{"compound": "monoclinic GaKP4O12", "space_group": "C2/m", "method": "r2SCAN", "vibrational free energy (50 K) [meV/atom]": 97, "vibrational free energy (100 K) [meV/atom]": 95, "vibrational free energy (200 K) [meV/atom]": 87, "vibrational free energy (298 K) [meV/atom]": 73, "vibrational free energy (600 K) [meV/atom]": -1, "vibrational free energy (1000 K) [meV/atom]": -150}
{"compound": "CsOsF8", "space_group": "P4/nmm", "method": "r2SCAN", "vibrational free energy (50 K) [meV/atom]": 56, "vibrational free energy (100 K) [meV/atom]": 51, "vibrational free energy (200 K) [meV/atom]": 33, "vibrational free energy (298 K) [meV/atom]": 7, "vibrational free energy (600 K) [meV/atom]": -109, "vibrational free energy (1000 K) [meV/atom]": -319}
{"compound": "tetragonal HfGeSe", "space_group": "P4/nmm", "method": "r2SCAN", "vibrational free energy (50 K) [meV/atom]": 29, "vibrational free energy (100 K) [meV/atom]": 26, "vibrational free energy (200 K) [meV/atom]": 7, "vibrational free energy (298 K) [meV/atom]": -23, "vibrational free energy (600 K) [meV/atom]": -157, "vibrational free energy (1000 K) [meV/atom]": -396}
{"compound": "orthorhombic rubidium difluoroiodate", "space_group": "Pca21", "method": "r2SCAN", "vibrational free energy (50 K) [meV/atom]": 47, "vibrational free energy (100 K) [meV/atom]": 42, "vibrational free energy (200 K) [meV/atom]": 21, "vibrational free energy (298 K) [meV/atom]": -8, "vibrational free energy (600 K) [meV/atom]": -137, "vibrational free energy (1000 K) [meV/atom]": -365}
{"compound": "rhombohedral MoCa3O6", "space_group": "R-3", "method": "r2SCAN", "vibrational free energy (50 K) [meV/atom]": 64, "vibrational free energy (100 K) [meV/atom]": 63, "vibrational free energy (200 K) [meV/atom]": 55, "vibrational free energy (298 K) [meV/atom]": 39, "vibrational free energy (600 K) [meV/atom]": -45, "vibrational free energy (1000 K) [meV/atom]": -213}
{"compound": "orthorhombic ZnBiCsTe3", "space_group": "Cmcm", "method": "r2SCAN+rVV10", "vibrational free energy (50 K) [meV/atom]": 14, "vibrational free energy (100 K) [meV/atom]": 5, "vibrational free energy (200 K) [meV/atom]": -29, "vibrational free energy (298 K) [meV/atom]": -75, "vibrational free energy (600 K) [meV/atom]": -261, "vibrational free energy (1000 K) [meV/atom]": -568}
{"compound": "monoclinic Sr2Mn3H2P4O16", "space_group": "P21/c", "method": "r2SCAN+U", "vibrational free energy (50 K) [meV/atom]": 99, "vibrational free energy (100 K) [meV/atom]": 97, "vibrational free energy (200 K) [meV/atom]": 88, "vibrational free energy (298 K) [meV/atom]": 72, "vibrational free energy (600 K) [meV/atom]": -6, "vibrational free energy (1000 K) [meV/atom]": -160}
{"compound": "Ca2Pd2Ag", "space_group": "Immm", "method": "r2SCAN", "vibrational free energy (50 K) [meV/atom]": 22, "vibrational free energy (100 K) [meV/atom]": 16, "vibrational free energy (200 K) [meV/atom]": -9, "vibrational free energy (298 K) [meV/atom]": -46, "vibrational free energy (600 K) [meV/atom]": -202, "vibrational free energy (1000 K) [meV/atom]": -470}
{"compound": "Ba3CaPdO6", "space_group": "R-3c", "method": "r2SCAN", "vibrational free energy (50 K) [meV/atom]": 50, "vibrational free energy (100 K) [meV/atom]": 48, "vibrational free energy (200 K) [meV/atom]": 35, "vibrational free energy (298 K) [meV/atom]": 14, "vibrational free energy (600 K) [meV/atom]": -91, "vibrational free energy (1000 K) [meV/atom]": -287}
{"compound": "Nd2O2S", "space_group": "P-3m1", "method": "r2SCAN", "vibrational free energy (50 K) [meV/atom]": 48, "vibrational free energy (100 K) [meV/atom]": 46, "vibrational free energy (200 K) [meV/atom]": 33, "vibrational free energy (298 K) [meV/atom]": 11, "vibrational free energy (600 K) [meV/atom]": -95, "vibrational free energy (1000 K) [meV/atom]": -293}
{"compound": "orthorhombic MgAg2GeS4", "space_group": "Pmn21", "method": "r2SCAN", "vibrational free energy (50 K) [meV/atom]": 36, "vibrational free energy (100 K) [meV/atom]": 31, "vibrational free energy (200 K) [meV/atom]": 10, "vibrational free energy (298 K) [meV/atom]": -20, "vibrational free energy (600 K) [meV/atom]": -154, "vibrational free energy (1000 K) [meV/atom]": -392}
{"compound": "wurtzite boron monoarsenide", "method": "r2SCAN", "vibrational free energy (50 K) [meV/atom]": 82, "vibrational free energy (100 K) [meV/atom]": 81, "vibrational free energy (200 K) [meV/atom]": 74, "vibrational free energy (298 K) [meV/atom]": 62, "vibrational free energy (600 K) [meV/atom]": -10, "vibrational free energy (1000 K) [meV/atom]": -158}
{"compound": "orthorhombic BaSi6N8", "space_group": "Imm2", "method": "r2SCAN", "vibrational free energy (50 K) [meV/atom]": 104, "vibrational free energy (100 K) [meV/atom]": 103, "vibrational free energy (200 K) [meV/atom]": 98, "vibrational free energy (298 K) [meV/atom]": 88, "vibrational free energy (600 K) [meV/atom]": 29, "vibrational free energy (1000 K) [meV/atom]": -99}
{"compound": "orthorhombic La4O4S3", "space_group": "Amm2", "method": "r2SCAN", "vibrational free energy (50 K) [meV/atom]": 44, "vibrational free energy (100 K) [meV/atom]": 41, "vibrational free energy (200 K) [meV/atom]": 27, "vibrational free energy (298 K) [meV/atom]": 3, "vibrational free energy (600 K) [meV/atom]": -110, "vibrational free energy (1000 K) [meV/atom]": -318}
{"compound": "rhombohedral AuYTe2", "space_group": "R3m", "method": "r2SCAN+rVV10", "vibrational free energy (50 K) [meV/atom]": 17, "vibrational free energy (100 K) [meV/atom]": 9, "vibrational free energy (200 K) [meV/atom]": -23, "vibrational free energy (298 K) [meV/atom]": -66, "vibrational free energy (600 K) [meV/atom]": -242, "vibrational free energy (1000 K) [meV/atom]": -537}
{"compound": "trigonal BaSnP2O8", "space_group": "P-3", "method": "r2SCAN", "vibrational free energy (50 K) [meV/atom]": 87, "vibrational free energy (100 K) [meV/atom]": 85, "vibrational free energy (200 K) [meV/atom]": 76, "vibrational free energy (298 K) [meV/atom]": 60, "vibrational free energy (600 K) [meV/atom]": -21, "vibrational free energy (1000 K) [meV/atom]": -181}
{"compound": "rhombohedral RuY3O6", "space_group": "R-3", "method": "r2SCAN", "vibrational free energy (50 K) [meV/atom]": 61, "vibrational free energy (100 K) [meV/atom]": 60, "vibrational free energy (200 K) [meV/atom]": 52, "vibrational free energy (298 K) [meV/atom]": 35, "vibrational free energy (600 K) [meV/atom]": -52, "vibrational free energy (1000 K) [meV/atom]": -224}
{"compound": "geikielite (magnesium titanium trioxide)", "method": "r2SCAN", "vibrational free energy (50 K) [meV/atom]": 75, "vibrational free energy (100 K) [meV/atom]": 74, "vibrational free energy (200 K) [meV/atom]": 69, "vibrational free energy (298 K) [meV/atom]": 57, "vibrational free energy (600 K) [meV/atom]": -14, "vibrational free energy (1000 K) [meV/atom]": -162}
{"compound": "tetragonal Al2BeS4", "space_group": "I-42m", "method": "r2SCAN", "vibrational free energy (50 K) [meV/atom]": 59, "vibrational free energy (100 K) [meV/atom]": 58, "vibrational free energy (200 K) [meV/atom]": 48, "vibrational free energy (298 K) [meV/atom]": 31, "vibrational free energy (600 K) [meV/atom]": -59, "vibrational free energy (1000 K) [meV/atom]": -235}
{"compound": "tetragonal MnCoMg14O16", "space_group": "P4/mmm", "method": "r2SCAN+U", "vibrational free energy (50 K) [meV/atom]": 71, "vibrational free energy (100 K) [meV/atom]": 71, "vibrational free energy (200 K) [meV/atom]": 66, "vibrational free energy (298 K) [meV/atom]": 55, "vibrational free energy (600 K) [meV/atom]": -16, "vibrational free energy (1000 K) [meV/atom]": -165}
{"compound": "orthorhombic Ba5Sb4", "space_group": "Cmce", "method": "r2SCAN+rVV10", "vibrational free energy (50 K) [meV/atom]": 13, "vibrational free energy (100 K) [meV/atom]": 4, "vibrational free energy (200 K) [meV/atom]": -30, "vibrational free energy (298 K) [meV/atom]": -77, "vibrational free energy (600 K) [meV/atom]": -264, "vibrational free energy (1000 K) [meV/atom]": -572}
{"compound": "cubic CdNa6Cl8", "space_group": "Fm-3m", "method": "r2SCAN", "vibrational free energy (50 K) [meV/atom]": 27, "vibrational free energy (100 K) [meV/atom]": 22, "vibrational free energy (200 K) [meV/atom]": 1, "vibrational free energy (298 K) [meV/atom]": -31, "vibrational free energy (600 K) [meV/atom]": -173, "vibrational free energy (1000 K) [meV/atom]": -422}
{"compound": "Y2HfS5", "space_group": "Pnma", "method": "r2SCAN", "vibrational free energy (50 K) [meV/atom]": 38, "vibrational free energy (100 K) [meV/atom]": 35, "vibrational free energy (200 K) [meV/atom]": 20, "vibrational free energy (298 K) [meV/atom]": -5, "vibrational free energy (600 K) [meV/atom]": -124, "vibrational free energy (1000 K) [meV/atom]": -340}
{"compound": "ferroelectric lithium metaniobate", "method": "r2SCAN", "vibrational free energy (50 K) [meV/atom]": 70, "vibrational free energy (100 K) [meV/atom]": 69, "vibrational free energy (200 K) [meV/atom]": 62, "vibrational free energy (298 K) [meV/atom]": 47, "vibrational free energy (600 K) [meV/atom]": -32, "vibrational free energy (1000 K) [meV/atom]": -192}